At the PBE level, Co3PtSi4 (R3) shows a heat of formation of -0.5 eV/atom.
According to MACE-MPA-0 (machine-learned potential), C16 Zr2Ni (I4/mcm) (-1.6% biaxial strain in the (001) plane) has an energy relative to the unstrained structure of 5.675 meV/atom and a half-trace of the in-plane stress tensor (compression negative) of -3.046 GPa.
At the PBE level, Ba2SrZr3O9 (P4/mmm) (at the lattice parameters of Ba2SrTi3O9) shows a calculated minimum direct band gap of 3.497 eV.
According to WC, CuIn4 (C2/m) has an electronic DOS in a window of about ±0.2 eV centered on the Fermi energy of 0.442 states/eV per atom.